{"formula": "ordered AgCl0.25I0.75", "sg": "P3m1", "case": "+3% shear strain between [1-100] and [0001]", "xc": "PET-MAD-S 1.6+D3(BJ) (machine-learned potential)", "strain-induced change in total energy [meV atom⁻¹]": -0.219, "shear stress σs [GPa]": -0.015}